Computed values

At the r2SCAN with HSE06 band edges level, sulfur-site nitrogen in silver copper aluminum sulfide (AgCuAl₂S₄) (I-42m) (Δμ at the growth limit of lowest defect ΔHf) (remark: further charges may be stable) shows a defect formation energy with EF halfway between the VBM and CBM of 1.69 eV.
According to r2SCAN+rVV10, intermetallic Ba₂Pd₂GaAl (Ibam) has a volume of 26.8 Å3/atom.
At the r²SCAN level, a neutral cesium vacancy in CsMnS₃C₃N₃ (P2₁/c) (Cs-rich) shows a defect formation energy without geometry optimisation of 4.04 eV and a net moment change of 1 μB.
According to r2SCAN with HSE06 band edges, lutetium-site zirconium in perovskite LuLaO₃ (Δμ at the growth limit of lowest defect ΔHf) (remark: further charges may be stable) has a defect formation energy with EF halfway between the VBM and CBM of -1.15 eV.